formula; symmetry; case; method; remark; result
Al1 Se1 Si1; R-3m; -; rVV10; doubtful; lattice thermal conductivity along the c axis at 300 K 2.563 W/(m K)
Be1 Cd2 Te3; P3m1; -; PBEsol+D3(BJ); -; volume 29 Å³/atom
Se2 Sn1 Te2 Zn2; P2; at 6 GPa; B1WC; -; volume 25 Å³/atom
LiMgBO3; P-1; on the lattice of LiCdBO3; GGA-PBEsol; -; "lowest optical phonon at the zone centre (negative if imaginary) 91.77 cm⁻¹; mean electronic relative permittivity 2.687; long-wavelength refractive index (mean over directions) 1.639"
vacancy-ordered double perovskite rubidium hexabromostannate; Fm-3m; -; HSE; -; computed smallest direct gap 2.574 eV
Hf1 Nb1 Si1; Ima2; -; r²SCAN; -; "density 9.577 g/cm³; mean distance to the nearest neighbour 2.662 Å; lattice constant a 5.156 Å; lattice constant b 6.359 Å; lattice constant c 6.335 Å; mean distance from the Nb site to its 15 nearest neighbours 3.093 Å"
ScBN2; R3m; -; TM; -; volume 10 Å³/atom
Mo1 Ta1 Ti1 W1; P4mm; -; PET-OMat-S (machine-learned potential); without LO-TO splitting; highest zone-center phonon 267 cm-1